Simulation summary

Within r2SCAN, tetragonal TaTi5Fe4Cu2 (I4/mmm) is found to have a ρ of 7.929 g/cc, a nearest-neighbor distance averaged over all atoms of 2.580 Å, an a-axis lattice constant of 4.181 Å, a unit-cell parameter c of 18.47 Å and a mean bond length between the Ta site and its 14 nearest neighbours of 2.746 Å.